Calculated properties

* WSeTe [P-3m1], ordering with C2/m symmetry, 10% of pairs unlike: rev-vdW-DF2 energy per atom referenced to the C2/m-ordered phase with 65% unlike pairs 15.85 meV per atom